First-principles data

* am-InGaZnO₄, In atom (bonded to 5 O; to 4 O without the defect; 3.68 Å from the defect) at interstitial H (charge -1; as H on metal; nearest metals Ga at 1.8 Å, In at 1.9 Å, Ga at 2.7 Å, Zn at 3.0 Å and In at 3.1 Å): r2SCAN meta-GGA (remark: such values missed their lab check, which had only other elements; a learned potential made the glass; usually not the lowest form at this charge) quadrupole coupling C_Q of ¹¹⁵In -186 MHz, field-gradient asymmetry η 0.80